Compound; System; Functional; Remark; Result
clean Ge(001)-(2×1) apart from the reaction site; reaction Cl* + H* → HCl(g) (recombinative desorption) at the two atoms of one dimer (Ge-Cl and Si-H), 2.56 nm² cell; r2SCAN+rVV10; -; zero-point correction to the reaction energy (to the separated products) -0.07 eV
α-cristobalite SiO₂(101) at a surface fluorine density of 4.9 nm⁻²; "etch step (*O)2SiF2 + H(g) → (*O)SiHF2 + *O• (H• breaking the Si-O back bond, from the Si side; once the site has reacted with 1 HF), 1.63 nm² cell"; r2SCAN+rVV10; other bonds change too; zero-point correction to the reaction energy (from the separated reactants to the product) 0.22 eV